DFT results

formula, space group, method, ρ [g/cm^3], decomposition energy (negative if stable) [meV/atom], cohesive energy [eV atom⁻¹]
Rb3ScV2O8, P-3m1, r2SCAN+rVV10, 3.91, -32, 5.62